Relaxed structures from a DFT study of the reaction SiH3CH3* → CH3* + SiH3* on Si-terminated C54-TiSi2(111) precovered with 4.4 CH3CH(CH3)O per nm²

They can include metastable forms and reference structures, such as a clean host or a free molecule. Learned potentials proposed many of the starting structures, and made any amorphous part.

A slab (C18H42O6Si48Ti24), relaxed in rev-vdW-DF2 with the first 30 atoms held:
138
Lattice="11.8869 0 0 -3.2621 11.4608 0 0 0 25" pbc="T T F"
Si 0.07 2.651 6
Si 6.014 2.651 6
Si 2.945 6.471 6
Si 8.889 6.471 6
Si -0.123 10.292 6
Si 5.82 10.292 6
Si 3.042 1.896 6.934
Si 8.986 1.896 6.934
Si -0.026 5.716 6.934
Si 5.917 5.716 6.934
Si 2.849 9.536 6.934
Si 8.792 9.536 6.934
Ti 5.072 0.384 7.256
Ti 11.016 0.384 7.256
Ti 2.004 4.204 7.256
Ti 7.947 4.204 7.256
Ti -1.065 8.024 7.256
Ti 4.879 8.024 7.256
Ti -0.968 3.448 8.19
Ti 4.975 3.448 8.19
Ti 1.907 7.269 8.19
Ti 7.85 7.269 8.19
Ti -1.162 11.089 8.19
Ti 4.782 11.089 8.19
Si 1.062 1.936 8.512
Si 7.005 1.936 8.512
Si 3.937 5.757 8.512
Si 9.88 5.757 8.512
Si 0.868 9.577 8.512
Si 6.812 9.577 8.512
Si 3.98 1.201 9.446
Si 6.856 5.024 9.442
Si -2.117 8.856 9.445
Si 3.833 8.855 9.441
Si 9.931 1.188 9.458
Si 0.93 5.043 9.456
Si 8.869 3.445 9.704
Si 2.92 3.472 9.716
Si -0.144 7.272 9.689
Si 5.798 7.281 9.727
Si 2.722 11.087 9.738
Si 8.67 11.074 9.742
Si -0.076 2.697 10.498
Si 5.894 2.703 10.535
Si 8.762 6.481 10.512
Si 2.861 6.524 10.597
Si 5.736 10.345 10.706
Si -0.208 10.369 10.703
Ti 1.805 8.797 10.999
Ti 1.95 1.205 11.076
Ti 7.884 1.193 11.098
Ti -1.06 4.989 11.136
Ti 4.895 4.988 11.106
Ti 7.765 8.781 11.085
Ti 7.809 4.232 11.857
Ti 4.777 8.041 11.928
Ti -1.126 8.069 11.858
Ti 4.962 0.341 11.983
Ti 10.879 0.347 11.974
Ti 1.942 4.195 11.991
Si 3.989 2.67 12.138
Si 9.768 2.702 12.183
Si 0.886 6.564 12.199
Si 3.767 10.337 12.198
Si -2.172 10.357 12.204
Si 6.715 6.507 12.262
Si 0.206 2.552 12.822
Si 9.061 6.439 12.849
Si 3.167 6.281 13.048
Si 6.284 2.483 13.051
Si 0.123 9.379 13.549
Si 6.104 9.448 13.563
O 0.848 10.922 13.781
O 6.756 11.04 13.774
O 2.929 4.792 13.994
H 10.412 1.346 14.693
O 6.491 2.429 14.732
H 8.646 4.119 14.688
H 4.571 1.166 14.79
C 4.311 0.142 15.093
C 10.193 0.327 15.05
H 1.555 2.767 15.058
H -0.232 6.842 15.133
H 5.149 7.288 15.125
H 9.538 8.213 15.149
O 0.297 8.846 15.113
O 6.373 8.961 15.134
H 3.079 10.886 15.128
H -2.919 11.085 15.112
H 6.227 4.421 15.23
H 1.295 5.253 15.202
H 2.213 0.596 15.309
H 8.099 0.828 15.286
C 2.295 4.787 15.303
C 6.762 3.532 15.618
H 7.495 6.612 15.599
C 8.255 3.838 15.68
H 3.16 2.898 15.821
C 2.162 3.354 15.762
C -0.316 7.735 15.785
C 5.76 7.872 15.841
C 2.231 10.993 15.818
C 8.136 11.265 15.808
C 3.035 0.185 15.908
C 8.913 0.36 15.854
H 3.226 6.633 15.926
H 8.817 2.962 16.029
C -1.783 8.008 16.069
H 4.187 5.166 16.247
C 3.17 5.586 16.248
H 1.975 10.011 16.233
H 5.356 10.82 16.175
H 7.908 10.328 16.331
H -0.508 10.657 16.285
H 8.45 4.67 16.372
C 6.856 6.994 16.407
H 11.722 0.561 16.541
H 4.029 9.003 16.538
H 5.805 0.204 16.631
H 9.662 7.126 16.554
H 3.195 0.85 16.77
H 9.088 0.963 16.76
H 1.688 3.308 16.755
H -1.891 8.866 16.752
H 5.142 2.92 16.937
H 1.528 7.471 16.897
C 4.877 8.437 16.948
C 6.214 3.158 16.991
H 6.421 6.143 16.95
C 0.45 7.522 17.083
H 7.478 7.572 17.108
H 2.775 5.554 17.275
H 6.747 2.278 17.382
H 0.13 6.59 17.573
H 4.481 7.625 17.576
H 5.468 9.104 17.595
H 6.351 3.984 17.705
H 0.26 8.359 17.773
